First-principles data

formula & space group & method & E_form [eV atom⁻¹] \\
\hline
Mg2Co5NiB2 & P4/mbm & DFT-r2SCAN & -0.04 \\
NbRh5 & Cmmm & DFT-r2SCAN & -0.38 \\
K2SnTe2S & C2/m & r²SCAN+rVV10 & -0.86 \\
BiSb2Se4 & Cmcm & r²SCAN+rVV10 & -0.22 \\
TlScSn2Cl8 & P-1 & r²SCAN+rVV10 & -1.63 \\
La8CoIn2 & C2/m & DFT-r2SCAN & -0.28 \\
YBiO3 & R-3 & DFT-r2SCAN & -2.52 \\
MnV3O9 & C2/c & r²SCAN+U & -2.25 \\